{"compound": "the gas-phase reaction MoCp(CO)2(NO) → MoCp(CO)(NO) + CO", "method": "PBE0-D3(BJ)", "remark": "this method missed its lab check; a ground state's spin is unsure", "bond dissociation enthalpy at 298 K [kJ mol⁻¹]": 228.6, "reaction entropy change at 298 K, 1 bar [J/(mol K)]": 158}
{"compound": "gas-phase dissociative ionization e⁻ + SiH(vinyl) → Si(vinyl)⁺ + H + 2 e⁻", "method": "B2GP-PLYP-D3(BJ)//ωB97X-D3(BJ)", "remark": "not checked against measurements", "minimum energy thermochemically required for the reaction at 0 K [eV]": 9.90}
{"compound": "tetragonal (P42/nmc) ZrO2 with Sc on 6.25% of the cation sites and compensating vacancies on 1.56% of the O sites", "system": "clamped to the polar phase's (001) plane at -1% biaxial strain, in its own lowest orientation, one quasi-random Zr30Sc2O63 cell", "method": "LDA", "remark": "the same calculation in r2SCAN+rVV10 missed its lab check", "mean static k value at fixed strain": 37.5, "clamped out-of-plane static dielectric constant with the c axis lying in the film plane": 46.8, "lowest principal static dielectric constant at constant strain": 21.0, "ε2^S (static, ε1^S ≤ ε2^S ≤ ε3^S, principal values)": 43.8, "largest principal static εr at constant strain": 47.5}
{"compound": "reaction AlH(N(CH3)3)* → AlH* + N(CH3)3* on Al-terminated γ-TiAl(110)", "method": "rev-vdW-DF2", "remark": "this method puts whole depositions too far uphill", "reaction energy relative to isolated adsorbed species, without coadsorbate interactions [eV]": -0.25}
{"compound": "8-formula-unit anatase TiO₂ cell containing 1 substitutional Sc_Ti and 1 interstitial Li_i", "system": "space group P1, fully optimized lattice, most stable atomic arrangement found", "method": "PBEsol", "remark": "not checked against measurements; functionals give different space groups", "lowest Γ-point optical phonon frequency (25-atom cell, no LO-TO splitting) [1/cm]": 61, "max. optical phonon freq. at Γ (25-atom cell, no NAC) [1/cm]": 796}
{"compound": "Si₃Ge (P-4m2) doped with indium to 3.8×10²⁰ cm⁻³ (1.04% of the silicon sites)", "system": "ordered alloy, periodic array of neutral dopants, site beside 2 Si and 2 Ge, at the undoped r2SCAN lattice, site symmetry mm2, no spin-orbit coupling", "method": "LAK on r2SCAN geometries", "remark": "the same calculation in HSE06 missed its lab check; another form is close in energy, and other methods may prefer it", "calculated Eg(charged) − Eg(neutral) for the undoped host with as many holes in jellium [eV]": 0.007, "m*h,opt of the undoped host at matched carrier density with jellium compensation [m_0]": 0.340, "unscreened plasma frequency ħω_p (undoped host, same hole density, compensating jellium) [eV]": 1.24}
{"compound": "dissociative attachment process e + MoO₂Cl₂ → Cl + MoO₂Cl⁻ in the gas phase", "method": "ωB97M-V//ωB97X-D3(BJ)", "remark": "not checked against measurements; a ground state's spin is unsure", "minimum energy thermochemically required for the reaction at 0 K [eV]": 1.54}
{"compound": "interstitial P at the Σ7 (321)[-111] symmetric tilt grain boundary in bcc W", "system": "1 P/(0.38 nm² GB), tension ⊥ GB, T = 0 K, fixed lateral cell, 60-site bicrystal, min. width 5.5 Å, GB–GB distance 13 Å, ε vs. clean bicrystal length, tension > 0", "method": "PBEsol", "σnn(ε = 0%) [GPa]": -10.5, "σnn(ε = 3%) [GPa]": 3.2, "σnn(ε = 6%) [GPa]": 14.5, "σnn(ε = 9%) [GPa]": 23.6, "σnn(ε = 12%) [GPa]": 30.0, "σnn(ε = 15%) [GPa]": 31.2}
{"compound": "the gas-phase reaction Si(OH)4 → Si(OH)3 + OH", "method": "a collision-limit estimate on ωB97M(2)//PBE0-D3(BJ)", "remark": "not checked against measurements", "upper-bound log10 k(p→∞) at 200 °C, with k in s⁻¹": -44.5, "upper-bound log10 k(p→∞) at 300 °C, with k in s⁻¹": -33.5, "upper-bound log10 k(p→∞) at 400 °C, with k in s⁻¹": -25.8}
{"compound": "CsCl-type ruthenium monoaluminide", "method": "HSE06", "remark": "not checked against measurements; this method has a lower state, which isn't used", "spin-summed Fermi surface area [Å⁻²]": 52.7, "average Fermi velocity [×10⁵ m/s]": 8.68, "DOS at EF [states/(eV atom)]": 0.685}
{"compound": "amorphous Ga-Zn oxide (Ga:Zn = 1:2)", "system": "Ga atom (bonded to 5 O; 3.84 Å from the defect) at interstitial H (charge +1; as a hydroxyl; nearest metals Ga at 2.4 Å, Zn at 2.5 Å, Zn at 2.5 Å, Zn at 2.6 Å and Zn at 2.8 Å)", "method": "r2SCAN", "remark": "such values missed their lab check; a learned potential made the glass; includes a lasting rearrangement of the glass; the sign means little, as η is near 1", "quadrupole interaction constant C_Q of the ⁷¹Ga nucleus [MHz]": 27.0, "ηQ": 0.94}
{"compound": "bare Ru(0001) versus amorphous Al2O3 with 7.2 OH per nm²", "system": "initial uptake of bis(ethylcyclopentadienyl)ruthenium after the inhibitor 3-hexyne (100 Pa; a full layer wherever it stays), precursor at 10 Pa", "method": "transition-state theory on rev-vdW-DF2//r2SCAN+rVV10 (no better than guessing on published processes)", "remark": "this method missed its lab check on sticking probabilities; first steps on ideal surfaces, not a film's selectivity; one patch of a glass that a learned potential made; the slab has a lower form; this approach missed its lab check on selectivity; uptake on Ru(0001) is rough", "log10 of the uptake selectivity for Ru(0001) over Al₂O₃ (ratio of rates) at 150 °C": -1.3, "log10 of the uptake selectivity for Ru(0001) over Al₂O₃ (ratio of rates) at 250 °C": -1.0, "log10 of the uptake selectivity for Ru(0001) over Al₂O₃ (ratio of rates) at 350 °C": -0.7}